Computed values

Q: What does DFT-HSE06 give for HfW2N (#129) (remark: without LO-TO splitting)?
A: The highest optical phonon frequency at Γ is 602 cm^-1.

Q: What does PET-MAD-S 1.6 (machine-learned potential) give for In3Al2P4N (#160) (remark: without LO-TO splitting)?
A: The highest optical phonon frequency at Γ is 719 cm^-1.